Calculated properties

At the DFT (r2SCAN) level, an In atom (neighbours O at 2.09, 2.16, 2.16, 2.30 and 2.33 Å; H at 1.80 Å; nearest metal Ga at 3.06 Å; 1.8 Å from the defect) at an O vacancy holding one H (charge -1; as H on metal; the missing O was bonded to 2 In and 2 Ga; nearest metals In at 1.9 Å, Ga at 2.1 Å, In at 2.2 Å, Ga at 2.3 Å and Ga at 3.4 Å) in amorphous ternary oxide containing indium and gallium in a mole ratio of 2 to 1 (remark: such values missed their lab check, which had only other elements; a learned potential made the glass; it may ionize in a larger cell; metals trap two of the electrons, and in HSE06 such forms are almost never as stable as charge +1; includes a lasting rearrangement of the glass) shows a quadrupole coupling C_Q of ¹¹⁵In of -279 MHz and a field-gradient asymmetry η of 0.46.
At the CCSD(T)//ωB97X-D3(BJ) level, Al(CH3)2Cl + CH3CH(CH3)OH → Al(CH3CH(CH3)O)(CH3)Cl + CH4 (protonolysis, gas phase) (remark: the same calculation in ωB97M-V missed its lab check on activation energies) shows an activation enthalpy at 298 K (from separated reactants, singlet path) of -24.5 kJ/mol.
At the HSE06 on r2SCAN geometries level, an O atom (neighbours Ga at 1.84 Å (which has 4 O), In at 2.05 Å (6 O), In at 2.10 Å (5 O); 3.77 Å from the defect) at interstitial H (charge -1; as H on metal; nearest metals Zn at 1.9 Å, Ga at 2.0 Å, In at 2.1 Å, In at 3.1 Å and In at 3.1 Å) in amorphous In-Ga-Zn oxide (In:Ga:Zn = 10:1:1) (remark: such values missed their lab check; a learned potential made the glass; usually not the lowest form at this charge) shows a quadrupole coupling C_Q of ¹⁷O of 4.70 MHz and a field-gradient asymmetry η of 0.38.
According to r2SCAN+rVV10, a single Mg adatom at a close-packed step of Nb(110) (remark: this method missed its lab check on barriers; the slab's magnetism may be an artefact) has a hopping barrier along the step's foot of 0.135 eV.
According to rev-vdW-DF2, SiHBr* scission to SiBr* + H* on Si-terminated ZrSi2 (021) (axis convention c < a < b) has a Si-H distance in the transition state (breaking bond) of 2.04 Å, a magnitude of the transition state's imaginary frequency (rigid slab) of 751 cm-1, a net Bader charge on the adsorbate in the transition state of -0.59 e and a zero-point correction to the forward barrier of -0.08 eV.
At the LAK on r2SCAN geometries level, an In atom (bonded to 6 O; 3.81 Å from the defect) at interstitial H (charge -1; as H on metal; nearest metals Zn at 1.7 Å, Zn at 2.0 Å, In at 2.0 Å, In at 2.8 Å and Zn at 3.3 Å) in amorphous ternary oxide containing indium and zinc in a mole ratio of 1 to 2 (remark: such values missed their lab check, which had only other elements; a learned potential made the glass; it may ionize in a larger cell; usually not the lowest form at this charge) shows a quadrupole coupling C_Q of ¹¹⁵In of -123 MHz.
At the r2SCAN+rVV10 on rescaled rev-vdW-DF2 geometries level, substitutional Rh at a top-layer Si site of the Si-terminated Mo3Si(110) surface (remark: the same calculation in rev-vdW-DF2 missed its lab check on pure metals) shows a substitution energy (Rh taken from solid Rh, Si returned to solid Si) of 1.85 eV and a segregation energy (from the like site 3.2 Å deep, negative if this site is favored) of 0.49 eV.
At the r2SCAN+rVV10 on rev-vdW-DF2 geometries level, an ordered monolayer of the thiol C12H26S (R-SH → RS* + ½ H2, R = dodecyl) on bare RuAl(110) (3.19 molecules per nm², 2 per cell) (remark: this kind of calculation missed its lab check; r2SCAN+rVV10's magnetism here may be an artefact; such changes were mostly too negative) shows a change in work function on coating of -1.20 eV.